transition-state theory on rev-vdW-DF2//r2SCAN+rVV10 gives the reaction MoF6 → MoF5* + F* on Ru(0001) with a (2×2) overlayer of 0.25 ML O in hcp hollow sites (at a gas pressure of 10 Pa, in a 1.01 nm² simulation cell) (remark: this method missed its lab check on sticking probabilities; a structure isn't fully relaxed; the product can fall back, so it assumes a further step that takes 1 s) a log10 of the net rate per site in s⁻¹, ignoring competing reactions (150 °C) of 4.1, a log10 of the net rate per site in s⁻¹, ignoring competing reactions (250 °C) of 1.3, a log10 of the net rate per site in s⁻¹, ignoring competing reactions (350 °C) of -0.8 and a log10 of the net rate per site in s⁻¹, ignoring competing reactions (450 °C) of -2.3.
transition-state theory on rev-vdW-DF2//r2SCAN+rVV10 gives the reaction O-[C8H11O2Si]* + Hf(NMe2)4 → O-Hf(NMe2)3* + [C8H11O2Si]NMe2* (Hf(NMe2)4 = tetrakis(dimethylamido)hafnium) at a full inhibitor layer of trimethoxy(phenyl)silane (bound by SiPh(OMe)3 + H* → SiC8H11O2* + CH4O; 2.5 per nm²) on amorphous HfO2 surface bearing 6.7 OH groups per nm² (at a gas pressure of 10 Pa, in a 1.19 nm² simulation cell) (remark: not checked against measurements; from a constrained structure, not a true saddle; one patch of a glass that a learned potential made; the final products' energy is unknown; with estimated vibrations) a log10 of the net rate per site in s⁻¹, ignoring competing reactions (150 °C) of -56.2, a log10 of the net rate per site in s⁻¹, ignoring competing reactions (250 °C) of -47.0 and a log10 of the net rate per site in s⁻¹, ignoring competing reactions (350 °C) of -40.7.
transition-state theory on optB88-vdW//r2SCAN+rVV10 predicts that the reaction Ru(C6H6)(chd) → Ru(chd)* + C6H6* (Ru(C6H6)(chd) = (benzene)(1,3-cyclohexadiene)ruthenium) at a full inhibitor layer of aniline (bound by aniline → C6H6N* + ½ H2; 4.5 per nm²), less one molecule per cell, on bare TiN(100) (1.78 nm² cell, gas at 10 Pa) (remark: not checked against measurements; a by-product's leaving isn't counted; from a constrained structure, not a true saddle; its electronic state is in doubt; with estimated vibrations) has a log10 of the net rate per site in s⁻¹, ignoring competing reactions (150 °C) of -28.2, a log10 of the net rate per site in s⁻¹, ignoring competing reactions (250 °C) of -23.0 and a log10 of the net rate per site in s⁻¹, ignoring competing reactions (350 °C) of -19.4.
transition-state theory on r2SCAN+rVV10 gives the reaction HfCp(NMe2)3 → Hf(C5H5)(NMe2)2* + NMe2* (HfCp(NMe2)3 = (cyclopentadienyl)tris(dimethylamido)hafnium) on bare C54-TiSi2(001) (1.57 nm² cell, gas at 10 Pa) (remark: this method missed its lab check on sticking probabilities; a higher saddle may lie on the way; other bonds change too; the adsorbed molecule has a nearly broken bond; the product can fall back, so it assumes a further step that takes 1 s; the slab has a lower form) a log10 of the net rate per site in s⁻¹, ignoring competing reactions (150 °C) of 3.2, a log10 of the net rate per site in s⁻¹, ignoring competing reactions (250 °C) of 2.4, a log10 of the net rate per site in s⁻¹, ignoring competing reactions (350 °C) of 1.7 and a log10 of the net rate per site in s⁻¹, ignoring competing reactions (450 °C) of -0.7.
transition-state theory on r2SCAN+rVV10 predicts that the reaction O-H* + HfCl4 → O-HfCl3* + HCl at a full inhibitor layer of ethanol (bound by EtOH + OH* → C2H5O* + H2O; 4.1 per nm²), less one molecule per cell, on amorphous TiO2 surface bearing 4.1 OH groups per nm² (at a gas pressure of 10 Pa, in a 1.46 nm² simulation cell) (remark: not checked against measurements; from a constrained structure, not a true saddle; one patch of a glass that a learned potential made; the products lie above the transition state; with estimated vibrations) has a log10 of the net rate per site in s⁻¹, ignoring competing reactions (150 °C) of -1.4, a log10 of the net rate per site in s⁻¹, ignoring competing reactions (250 °C) of 1.9 and a log10 of the net rate per site in s⁻¹, ignoring competing reactions (350 °C) of 3.8.
transition-state theory on r2SCAN+rVV10 gives the reaction triazole* → triazole at a full inhibitor layer of 1,2,4-triazole (bound by triazole + OH* → C2H2N3* + H2O; 2.7 per nm²) on amorphous Al2O3 with 7.2 OH per nm² (1.11 nm² cell) (remark: this method missed its lab check on layers' densities and losses; one patch of a glass that a learned potential made; the saddle may be that of another motion; the slab has a lower form) a log10 of the net rate per site in s⁻¹, ignoring competing reactions (150 °C) of -2.4, a log10 of the net rate per site in s⁻¹, ignoring competing reactions (250 °C) of 1.5, a log10 of the net rate per site in s⁻¹, ignoring competing reactions (350 °C) of 4.1 and a log10 of the net rate per site in s⁻¹, ignoring competing reactions (450 °C) of 6.0.
transition-state theory on ωB97M-V//r2SCAN+rVV10 gives the reaction N-H* + SiH3(NiPr2) → N-SiH3* + HNiPr2 (SiH3(NiPr2) = (diisopropylamino)silane) on amorphous Si3N4 with 4.3 NH2 and 4.3 NH per nm² (1.16 nm² cell, gas at 10 Pa) (remark: r2SCAN+rVV10 missed its lab check on sticking probabilities; a lower path may exist; its edge-sharing tetrahedra may be unusually reactive; one patch of a glass that a learned potential made; the slab has a lower form) a log10 of the net rate per site in s⁻¹, ignoring competing reactions (150 °C) of -8.9, a log10 of the net rate per site in s⁻¹, ignoring competing reactions (250 °C) of -7.6, a log10 of the net rate per site in s⁻¹, ignoring competing reactions (350 °C) of -6.7 and a log10 of the net rate per site in s⁻¹, ignoring competing reactions (450 °C) of -6.1.
transition-state theory on r2SCAN+rVV10 predicts that the reaction [C2H5O]* + MoOCl4 → Cl* + [C2H5O]MoOCl3 at a full inhibitor layer of ethanol (bound by EtOH + OH* → C2H5O* + H2O; 3.4 per nm²) on amorphous SiO2 surface bearing 4.1 OH groups per nm² (at a gas pressure of 10 Pa, in a 1.45 nm² simulation cell) (remark: not checked against measurements; an unconfirmed saddle; one patch of a glass that a learned potential made; the slab has a lower form; with estimated vibrations) has a log10 of the net rate per site in s⁻¹, ignoring competing reactions (250 °C) of -5.6, a log10 of the net rate per site in s⁻¹, ignoring competing reactions (400 °C) of -4.6 and a log10 of the net rate per site in s⁻¹, ignoring competing reactions (550 °C) of -3.9.
transition-state theory on r2SCAN+rVV10 predicts that the reaction O-H* + MoO2(acac)2 → O-MoO2(acac)* + Hacac (MoO2(acac)2 = bis(acetylacetonato)dioxomolybdenum) on OH-terminated a-MoO3 (4.1 OH/nm²) as a model for molybdenum native oxide (at a gas pressure of 10 Pa, in a 1.46 nm² simulation cell) (remark: this method missed its lab check on sticking probabilities; a structure isn't fully relaxed; from a constrained structure, not a true saddle; one patch of a glass that a learned potential made; with estimated vibrations) has a log10 of the net rate per site in s⁻¹, ignoring competing reactions (150 °C) of -11.6, a log10 of the net rate per site in s⁻¹, ignoring competing reactions (250 °C) of -7.3, a log10 of the net rate per site in s⁻¹, ignoring competing reactions (350 °C) of -6.0 and a log10 of the net rate per site in s⁻¹, ignoring competing reactions (450 °C) of -5.7.
transition-state theory on rev-vdW-DF2//r2SCAN+rVV10 predicts that the reaction toluidine → C7H8N* + H* (by N-H scission; toluidine = p-toluidine) on clean (111) surface of copper (at a gas pressure of 10 Pa, in a 0.88 nm² simulation cell) (remark: this method missed its lab check on sticking probabilities; assumes that the H is carried off) has a log10 of the net rate per site in s⁻¹, ignoring competing reactions (150 °C) of -5.2, a log10 of the net rate per site in s⁻¹, ignoring competing reactions (250 °C) of -4.4, a log10 of the net rate per site in s⁻¹, ignoring competing reactions (350 °C) of -3.9 and a log10 of the net rate per site in s⁻¹, ignoring competing reactions (450 °C) of -3.4.
transition-state theory on r2SCAN+rVV10 predicts that the reaction Hf(NMe2)4 → C8H23HfN4* + H* (by C-H scission; Hf(NMe2)4 = tetrakis(dimethylamido)hafnium) at a full inhibitor layer of butyl(dimethylamino)dimethylsilane (bound by SiMe2(nBu)(NMe2) → SiC8H20N* + ½ H2; 2.0 per nm²), less one molecule per cell, on clean (110) surface of tungsten (at a gas pressure of 10 Pa, in a 1.48 nm² simulation cell) (remark: not checked against measurements; assumes that the H is carried off; other bonds change too; with estimated vibrations) has a log10 of the net rate per site in s⁻¹, ignoring competing reactions (150 °C) of -3.4, a log10 of the net rate per site in s⁻¹, ignoring competing reactions (250 °C) of -4.0 and a log10 of the net rate per site in s⁻¹, ignoring competing reactions (350 °C) of -4.5.
transition-state theory on rev-vdW-DF2//r2SCAN+rVV10 predicts that the reaction [C5H6O2]H* + Hf(NMe2)4 → [C5H6O2]Hf(NMe2)3* + HNMe2 (Hf(NMe2)4 = tetrakis(dimethylamido)hafnium) at a full inhibitor layer of acetylacetone (enol) (bound by Hacac → C5H7O2* + ½ H2; 2.4 per nm²) on clean (111) surface of platinum (at a gas pressure of 10 Pa, in a 1.67 nm² simulation cell) (remark: not checked against measurements; with estimated vibrations) has a log10 of the net rate per site in s⁻¹, ignoring competing reactions (150 °C) of 1.0, a log10 of the net rate per site in s⁻¹, ignoring competing reactions (250 °C) of -0.4 and a log10 of the net rate per site in s⁻¹, ignoring competing reactions (350 °C) of -1.3.